Calculations on a 2D form of GeBiTe3 in P-31m (number of layers: 3) with GW (G₀W₀@r2SCAN) yield a calculated minimum direct band gap of 1.340 eV.
With DFT-PBEsol, we obtain for Li2AgPSe4 in I-42m a mean electronic dielectric constant ε∞ of 7.200, a strong-absorption edge at α = 10 × 10⁴ cm⁻¹ of 1.828 eV, a R at 589 nm of 31.71 %, a refractive index n (λ = 589 nm) of 3.122, an extinction coefficient at 589 nm of 1.138 and a refractive index n (λ = 193 nm) of 2.608.
Calculations on MoSi3C4 in Fmm2 with DFT-HSE06 yield a max. atomic spin moment ms of 1.642 μB.
Calculations on Sc2Pd3Al in P-3m1 with DFT-PBEsol (remark: without LO-TO splitting) yield an ω_max(Γ) of 264 cm^-1.